{"compound": "K2Na5AgSe4", "space_group": "Cm", "method": "SevenNet-0 (machine-learned potential)", "remark": "doubtful: the cell and its end members may not have kept one structure", "ΔH_mix relative to KAg3Se2 (C2/m) and KNa3Se2 (C2/m) [meV atom⁻¹]": -35.09}